Calculated properties

We ran PET-OMAD-S (machine-learned potential) on V₂Ru₃Zn intermetallic in P4/mmm and found that its volume is 13 Å³ per atom.